First-principles data

pair of neutral Cu and Ge atoms in vacuum, lowest electronic state identified by scalar-relativistic r²SCAN -> E(HOMO) at a distance of 0.25 Å -6.65 eV, E(HOMO) at a distance of 0.3 Å -6.74 eV, E(HOMO) at a distance of 0.35 Å -4.00 eV, E(HOMO) at a distance of 0.4 Å -3.03 eV, E(HOMO) at a distance of 0.45 Å -3.30 eV, E(HOMO) at a distance of 0.5 Å -3.34 eV
Xe + Xe system (two neutral atoms in free space), lowest electronic state identified by scalar-relativistic r²SCAN -> E(HOMO) at a distance of 3.75 Å -8.02 eV, E(HOMO) at a distance of 4 Å -8.20 eV
pair of neutral Ti and Rb atoms in vacuum, lowest electronic state identified by scalar-relativistic r²SCAN -> E(HOMO) at a distance of 0.6 Å -3.40 eV, E(HOMO) at a distance of 0.7 Å -4.07 eV, E(HOMO) at a distance of 0.8 Å -4.08 eV, E(HOMO) at a distance of 0.9 Å -4.59 eV, E(HOMO) at a distance of 1 Å -4.21 eV, E(HOMO) at a distance of 1.1 Å -4.39 eV
pair of neutral Kr and Pt atoms in vacuum, lowest electronic state identified by scalar-relativistic r²SCAN -> E(HOMO) at a distance of 0.8 Å -3.73 eV, E(HOMO) at a distance of 0.9 Å -5.25 eV, E(HOMO) at a distance of 1 Å -6.62 eV, E(HOMO) at a distance of 1.1 Å -6.28 eV, E(HOMO) at a distance of 1.2 Å -6.03 eV, E(HOMO) at a distance of 1.3 Å -5.87 eV
pair of neutral Na and P atoms in vacuum, lowest electronic state identified by scalar-relativistic r²SCAN -> E(HOMO) at a distance of 0.1 Å -2.67 eV, E(HOMO) at a distance of 0.125 Å -1.83 eV, E(HOMO) at a distance of 0.15 Å -1.52 eV, E(HOMO) at a distance of 0.2 Å -3.89 eV, E(HOMO) at a distance of 0.25 Å -4.25 eV, E(HOMO) at a distance of 0.3 Å -4.52 eV
an isolated pair of neutral Zn and As atoms, lowest electronic state found by scalar-relativistic r²SCAN -> E(HOMO) at a distance of 2 Å -4.75 eV, E(HOMO) at a distance of 2.2 Å -4.62 eV, E(HOMO) at a distance of 2.4 Å -4.79 eV
pair of neutral Tc and Pd atoms in vacuum, lowest electronic state identified by scalar-relativistic r²SCAN -> E(HOMO) at a distance of 0.7 Å -3.64 eV, E(HOMO) at a distance of 0.8 Å -3.45 eV, E(HOMO) at a distance of 0.9 Å -4.13 eV, E(HOMO) at a distance of 1 Å -4.26 eV, E(HOMO) at a distance of 1.1 Å -3.57 eV, E(HOMO) at a distance of 1.2 Å -3.65 eV
an isolated pair of neutral K and Pd atoms, lowest electronic state found by scalar-relativistic r²SCAN -> E(HOMO) at a distance of 0.25 Å -6.90 eV, E(HOMO) at a distance of 0.3 Å -6.79 eV, E(HOMO) at a distance of 0.35 Å -6.78 eV, E(HOMO) at a distance of 0.4 Å -5.21 eV, E(HOMO) at a distance of 0.45 Å -2.15 eV, E(HOMO) at a distance of 0.5 Å -2.13 eV